Mn3Ge5 (space group P-4n2), (001) face by r²SCAN (remark: on (001), O next to Mn, H to Ge) → Ea(H2O* dissociation, r2SCAN) 1.06 eV, energy barrier for dissociating gaseous H2O on the surface (r²SCAN) 0.41 eV, DFT-r2SCAN transition-state energy for bond cleavage in H2O 0.413 eV
α-MnB2O4, neutral vacancy on the O sublattice, O-rich regime by r2SCAN+U → defect formation enthalpy ΔHf 6.52 eV
chalcopyrite CuGaSe2 (space group I-42d) by the study of doping limits (r2SCAN+rVV10, against HSE06's band edges) → p-type dopability limit above the valence band edge -0.36 eV, n-type dopability limit below the conduction-band minimum (CBM) 0.55 eV, doping limit (lesser of n-type and p-type) -0.36 eV
Er2O2Se (erbium oxyselenide) (space group P-3m1) by the study of doping limits (r2SCAN, against HSE06's band edges) → n-type dopability limit below the conduction-band minimum (CBM) -0.57 eV, p-type dopability limit above the valence band edge -0.56 eV
ScCr6Ge6 (space group Amm2) by r²SCAN → ΔHf -0.17 eV atom⁻¹
Hf6N5 (space group C2/m) by r²SCAN → r2SCAN-calculated hydrogen adsorption energy ΔE_H -0.43 eV, r2SCAN-calculated chlorine adsorption energy ΔE_Cl -2.54 eV, r2SCAN-calculated ΔΔE_ads(H − Cl) 2.11 eV
LaHf2N3 (space group P-3m1), (10-13) face by r²SCAN → surface energy γ 1.52 J m-2
Sc15HfW16N48 (space group P1) by r²SCAN → ΔHf -1.10 eV atom⁻¹
MoO(PO4) (space group P4/n) by r2SCAN+U (remark: the magnetic order is undecided) → net spin moment 0.14 μB/atom
Hf44TiB90 (space group Cmmm) by r²SCAN → net spin moment 0.00 μB/atom
ordered ZnTe0.2S0.8 (space group R3m), (11-23) face by r2SCAN+rVV10 → surface energy γ 0.63 J m-2
L12 Cu3Au (space group Pm-3m) by r²SCAN → ρ_calc 12.36 g cm⁻³, formation energy with respect to competing phases -10 meV atom⁻¹, energy of cohesion 3.82 eV atom⁻¹, total DOS at the Fermi energy 0.26 per eV per atom
Ba2NbO4 (space group I4/mmm), (001) surface by the study of adsorption in HSE06+D4 (starting from r2SCAN's structures) → HSE06+D4 adsorption energy of hydrogen -0.57 eV
Hf2C (space group P-3m1), (01-13) face by r²SCAN → surface energy γ 2.07 J m-2
Ba3Hf2O7 (space group I4/mmm) by a search for surface states (r2SCAN) → calculated extension of filled surface states into the gap from the valence band edge 0.03 eV
Mn5Fe2 (space group C2/m) by r²SCAN → ΔHf 0.07 eV atom⁻¹